First-principles data

r2SCAN+rVV10 run on Fm-3m LiBr(100) on I-42d CuBSe2(101) finished: interface separation energy = 0.293 J m-2, shortest distance across the interface = 2.55 Å, dipole-induced potential shift at the interface = -0.780 eV